r²SCAN run on rhombohedral Rb2FeSe2O6 (R-3m), neutral O self-interstitial (O_i), 44-site supercell finished: max. displacement of host atoms = 2.031 Å
r²SCAN run on rhombohedral LaLuO3 (lanthanum lutetium oxide) (R-3), neutral Kr in an interstitial position (Kr_i), 30-site supercell finished: max. displacement of host atoms = 1.443 Å
r²SCAN run on monoclinic Si5C7 (Pm), neutral vacant C site (Vac_C) (site 5 of 7), 24-site supercell finished: max. displacement of host atoms = 0.394 Å
r²SCAN run on rhombohedral PbSnRu2O6 (R3), neutral vacant Ru site (Vac_Ru) (site 2 of 2), 30-site supercell (remark: doubtful: a reported test of magnetic order or of stability may not show what is said of it) finished: max. displacement of host atoms = 1.501 Å
r²SCAN run on monoclinic ordered Cd0.5Zn0.5S0.5Se0.5 (Pm), neutral Zn self-interstitial (Zn_i), 32-site supercell finished: max. displacement of host atoms = 0.302 Å
r²SCAN run on InAl6P7 (I-4m2), neutral In interstitial, 28-atom cell finished: max. displacement of host atoms = 1.711 Å
r²SCAN run on Fr2LiInCl6 (Fm-3m), neutral Li interstitial, 30-atom cell finished: max. displacement of host atoms = 0.399 Å
r²SCAN run on orthorhombic CsRbPdS2 (Imm2), neutral Li in an interstitial position (Li_i), 35-site supercell finished: max. displacement of host atoms = 0.750 Å